crystal  case  functional  remark  result
amorphous mixed oxide of indium, gallium and zinc in the atomic proportions 2:3:1  O atom (bonded to 1 In and 2 Ga; 4.00 Å from the defect) at an O vacancy holding one H (charge +1; as H on metal; the missing O was bonded to 1 In, 1 Ga and 1 Zn; nearest metals In at 1.7 Å, Zn at 2.1 Å, Ga at 2.4 Å, In at 3.2 Å and In at 3.4 Å)  HSE06 on r2SCAN geometries  such values missed their lab check; a learned potential made the glass; includes a lasting rearrangement of the glass  oxygen-17 quadrupolar coupling C_Q 4.45 MHz
amorphous Ga-Zn oxide (Ga:Zn = 2:1)  O atom (bonded to 2 Ga and 2 Zn; 3.65 Å from the defect) at interstitial H (charge +1; as a hydroxyl; nearest metals Ga at 2.4 Å, Ga at 2.5 Å, Zn at 2.5 Å, Ga at 2.6 Å and Ga at 3.4 Å)  DFT-r2SCAN  such values missed their lab check; a learned potential made the glass; includes a lasting rearrangement of the glass  oxygen-17 quadrupolar coupling C_Q 2.66 MHz; electric-field-gradient (EFG) asymmetry η 0.22
amorphous mixed oxide of indium, gallium and zinc in the atomic proportions 3:1:1  O atom (bonded to 3 In and 1 Zn; 3.28 Å from the defect) at interstitial H (charge -1; as H on metal; nearest metals Zn at 1.6 Å, In at 1.9 Å, In at 2.3 Å, Zn at 3.0 Å and Zn at 3.5 Å)  DFT-r2SCAN  such values missed their lab check; a learned potential made the glass; usually not the lowest form at this charge  oxygen-17 quadrupolar coupling C_Q 2.60 MHz; electric-field-gradient (EFG) asymmetry η 0.26
amorphous Ga2O3  O atom (bonded to 3 Ga; 3.60 Å from the defect) at interstitial H (charge +1; as a hydroxyl; nearest metals Ga at 2.4 Å, Ga at 2.5 Å, Ga at 2.8 Å, Ga at 3.0 Å and Ga at 3.1 Å)  DFT-r2SCAN  such values missed their lab check; a learned potential made the glass; includes a lasting rearrangement of the glass  oxygen-17 quadrupolar coupling C_Q 4.54 MHz; electric-field-gradient (EFG) asymmetry η 0.61
amorphous In-Ga oxide (In:Ga = 1:2)  O atom (bonded to 3 In; 3.49 Å from the defect) at interstitial H (charge -1; as H on metal; nearest metals In at 1.8 Å, In at 1.9 Å, Ga at 2.6 Å, Ga at 3.0 Å and Ga at 3.1 Å)  LAK on r2SCAN geometries  such values missed their lab check; a learned potential made the glass; usually not the lowest form at this charge; includes a lasting rearrangement of the glass  oxygen-17 quadrupolar coupling C_Q 2.60 MHz
amorphous indium gallium oxide with an atomic In:Ga ratio of 3:1  O atom (bonded to 1 In and 2 Ga at 1.85 to 2.18 Å), quenched, defect-free, sample ID 7  r2SCAN with semicore states  such values missed their lab check; a learned potential made the glass  oxygen-17 quadrupolar coupling C_Q -5.17 MHz
amorphous gallium zinc oxide with an atomic Ga:Zn ratio of 5:1  O atom (bonded to 3 Ga; 2.84 Å from the defect) at interstitial H (charge +1; as a hydroxyl; nearest metals Ga at 2.3 Å, Ga at 2.4 Å, Ga at 2.5 Å, Ga at 2.6 Å and Ga at 3.4 Å)  HSE06 on r2SCAN geometries  such values missed their lab check; a learned potential made the glass; includes a lasting rearrangement of the glass  oxygen-17 quadrupolar coupling C_Q 6.11 MHz
amorphous gallium zinc oxide with an atomic Ga:Zn ratio of 1:2  O atom (bonded to 2 Ga and 1 Zn; 2.56 Å from the defect) at interstitial H (charge -1; as H on metal; nearest metals Zn at 1.6 Å, Ga at 2.9 Å, Zn at 3.0 Å, Zn at 3.2 Å and Ga at 3.4 Å)  HSE06 on r2SCAN geometries  such values missed their lab check; a learned potential made the glass; usually not the lowest form at this charge  oxygen-17 quadrupolar coupling C_Q 5.67 MHz
amorphous indium gallium oxide with an atomic In:Ga ratio of 2:1  O atom (bonded to 2 In and 2 Ga at 1.90 to 2.30 Å), quenched, defect-free, sample ID 4  LAK on r2SCAN geometries  such values missed their lab check; a learned potential made the glass  oxygen-17 quadrupolar coupling C_Q 2.88 MHz
amorphous indium gallium oxide with an atomic In:Ga ratio of 1:5  O atom (bonded to 2 In and 1 Ga; 3.18 Å from the defect) at an O vacancy holding one H (charge +1; as H on metal; the missing O was bonded to 1 In and 2 Ga; nearest metals Ga at 2.0 Å, In at 2.1 Å, Ga at 3.0 Å, Ga at 3.1 Å and Ga at 3.6 Å)  HSE06 on r2SCAN geometries  such values missed their lab check; a learned potential made the glass  oxygen-17 quadrupolar coupling C_Q -3.89 MHz
amorphous mixed oxide of indium, gallium and zinc in the atomic proportions 1:3:2  O atom (bonded to 1 In, 1 Ga and 1 Zn; 2.74 Å from the defect) (the higher in coupling of 2 such) at an O vacancy (charge +2; the missing O was bonded to 2 Ga and 1 Zn; nearest metals Ga at 2.0 Å, Zn at 2.2 Å, Ga at 2.2 Å, Ga at 2.9 Å and Ga at 2.9 Å)  HSE06 on r2SCAN geometries  such values missed their lab check; a learned potential made the glass  oxygen-17 quadrupolar coupling C_Q 6.56 MHz
amorphous mixed oxide of indium, gallium and zinc in the atomic proportions 1:4:1  O atom (bonded to 2 Ga and 1 Zn; 3.20 Å from the defect) at an O vacancy holding one H (charge -1; as H on metal; the missing O was bonded to 1 In, 1 Ga and 1 Zn; nearest metals Ga at 1.7 Å, In at 2.0 Å, Zn at 2.2 Å, Ga at 3.2 Å and Ga at 3.7 Å)  HSE06 on r2SCAN geometries  such values missed their lab check; a learned potential made the glass; metals trap two of the electrons, and in HSE06 such forms are almost never as stable as charge +1  oxygen-17 quadrupolar coupling C_Q 5.91 MHz
amorphous indium gallium oxide with an atomic In:Ga ratio of 1:1  O atom (bonded to 2 In and 1 Ga at 1.85 to 2.17 Å), quenched, defect-free, sample ID 5  LAK on r2SCAN geometries  such values missed their lab check; a learned potential made the glass  oxygen-17 quadrupolar coupling C_Q 5.44 MHz
amorphous Ga-Zn oxide (Ga:Zn = 1:5)  O atom (bonded to 2 Ga and 1 Zn at 1.81 to 1.95 Å), defect-free, quenched sample 6  r2SCAN with semicore states  such values missed their lab check; a learned potential made the glass  oxygen-17 quadrupolar coupling C_Q 5.28 MHz
amorphous mixed oxide of indium, gallium and zinc in the atomic proportions 1:1:4  O atom (bonded to 2 Ga and 1 Zn; 3.13 Å from the defect) at interstitial H (charge -1; as a hydroxyl; nearest metals Zn at 2.4 Å, Ga at 2.6 Å, Zn at 2.6 Å, Ga at 2.7 Å and Zn at 2.8 Å)  HSE06 on r2SCAN geometries  such values missed their lab check; a learned potential made the glass; the structure isn't a minimum in HSE06; it may ionize in a larger cell; metals trap two of the electrons, and in HSE06 such forms are almost never as stable as charge +1; includes a lasting rearrangement of the glass  oxygen-17 quadrupolar coupling C_Q 6.20 MHz
amorphous gallium zinc oxide with an atomic Ga:Zn ratio of 1:1  O atom (bonded to 1 Ga and 3 Zn at 1.87 to 2.23 Å), quenched, defect-free, sample ID 3  LAK on r2SCAN geometries  such values missed their lab check; a learned potential made the glass  oxygen-17 quadrupolar coupling C_Q -2.39 MHz
amorphous indium zinc oxide with an atomic In:Zn ratio of 1:3  O atom (bonded to 1 In and 3 Zn; 3.87 Å from the defect) at an O vacancy with one H 2.4 Å away (charge -1; as H on metal; the missing O was bonded to 1 In and 3 Zn; the metals nearest to the vacant site are In at 1.7 Å, Zn at 1.8 Å, Zn at 2.0 Å, Zn at 2.3 Å and In at 3.3 Å)  HSE06 on r2SCAN geometries  such values missed their lab check; a learned potential made the glass; it may ionize in a larger cell; metals trap two of the electrons, and in HSE06 such forms are almost never as stable as charge +1; the sign means little, as η is near 1  oxygen-17 quadrupolar coupling C_Q 2.17 MHz
amorphous indium zinc oxide with an atomic In:Zn ratio of 1:2  O atom (bonded to 2 In and 2 Zn at 1.99 to 2.21 Å), quenched, defect-free, sample ID 5  LAK on r2SCAN geometries  such values missed their lab check; a learned potential made the glass  oxygen-17 quadrupolar coupling C_Q 2.77 MHz
amorphous mixed oxide of indium, gallium and zinc in the atomic proportions 2:1:3  O atom (bonded to 2 In, 1 Ga and 1 Zn; 2.77 Å from the defect) at an O vacancy (charge 0; the missing O was bonded to 2 In and 1 Zn; nearest metals Zn at 1.3 Å, In at 2.1 Å, In at 2.2 Å, Ga at 2.9 Å and Ga at 3.0 Å)  HSE06 on r2SCAN geometries  such values missed their lab check; a learned potential made the glass; the sign means little, as η is near 1  oxygen-17 quadrupolar coupling C_Q 3.46 MHz
InGaZnO4 (amorphous, quench rate = 3 K/ps)  O atom (bonded to 2 In, 1 Ga and 1 Zn; 3.85 Å from the defect) at an O vacancy with one H 2.4 Å away (charge -1; as H on metal; the missing O was bonded to 2 Ga and 1 Zn; the metals nearest to the vacant site are Zn at 1.4 Å, Ga at 1.4 Å, Ga at 2.0 Å, Zn at 3.4 Å and Zn at 3.7 Å)  HSE06 on r2SCAN geometries  such values missed their lab check; a learned potential made the glass; it may ionize in a larger cell; metals trap two of the electrons, and in HSE06 such forms are almost never as stable as charge +1  oxygen-17 quadrupolar coupling C_Q 1.93 MHz
amorphous In2O3  O atom (bonded to 4 In; 2.66 Å from the defect) at an O vacancy (charge 0; the missing O was bonded to 4 In; nearest metals In at 1.8 Å, In at 1.9 Å, In at 2.2 Å, In at 2.9 Å and In at 3.5 Å)  HSE06 on r2SCAN geometries  such values missed their lab check; a learned potential made the glass; it may ionize in a larger cell; the sign means little, as η is near 1  oxygen-17 quadrupolar coupling C_Q 2.38 MHz
amorphous In-Ga-Zn oxide (In:Ga:Zn = 4:1:1)  O atom (bonded to 1 In, 1 Ga and 1 Zn; to 2 In and 1 Ga without the defect; 2.21 Å from the defect) at an O vacancy holding one H (charge +1; as H on metal; the missing O was bonded to 2 In, 1 Ga and 1 Zn; nearest metals Ga at 1.6 Å, Zn at 2.1 Å, In at 2.4 Å, In at 2.5 Å and Ga at 3.2 Å)  LAK on r2SCAN geometries  such values missed their lab check; a learned potential made the glass  oxygen-17 quadrupolar coupling C_Q -4.54 MHz
amorphous indium zinc oxide with an atomic In:Zn ratio of 5:1  O atom (bonded to 3 In; 1.82 Å from the defect) at interstitial H (charge -1; as a hydroxyl; nearest metals In at 2.5 Å, In at 2.6 Å, In at 2.6 Å, In at 2.8 Å and In at 2.9 Å)  LAK on r2SCAN geometries  such values missed their lab check; a learned potential made the glass; it may ionize in a larger cell; metals trap two of the electrons, and in HSE06 such forms are almost never as stable as charge +1  oxygen-17 quadrupolar coupling C_Q 3.44 MHz
amorphous indium zinc oxide with an atomic In:Zn ratio of 2:1  O atom (of a hydroxyl; neighbours Zn at 1.96 Å (which has 4 O), Zn at 2.06 Å (4 O), In at 2.24 Å (5 O); H at 0.979 Å; 0.98 Å from the defect) at interstitial H (charge -1; as a hydroxyl; nearest metals Zn at 2.2 Å, In at 2.3 Å, In at 2.4 Å, In at 2.6 Å and Zn at 2.7 Å)  LAK on r2SCAN geometries  such values missed their lab check; a learned potential made the glass; it may ionize in a larger cell; metals trap two of the electrons, and in HSE06 such forms are almost never as stable as charge +1; includes a lasting rearrangement of the glass; the sign means little, as η is near 1  oxygen-17 quadrupolar coupling C_Q 5.81 MHz; electric-field-gradient (EFG) asymmetry η 0.96
amorphous mixed oxide of indium, gallium and zinc in the atomic proportions 10:1:1  O atom (bonded to 2 In and 1 Ga; 3.86 Å from the defect) at interstitial H (charge +1; as a hydroxyl; nearest metals In at 2.6 Å, In at 2.6 Å, Zn at 2.7 Å, In at 2.8 Å and In at 3.3 Å)  HSE06 on r2SCAN geometries  such values missed their lab check; a learned potential made the glass  oxygen-17 quadrupolar coupling C_Q 5.11 MHz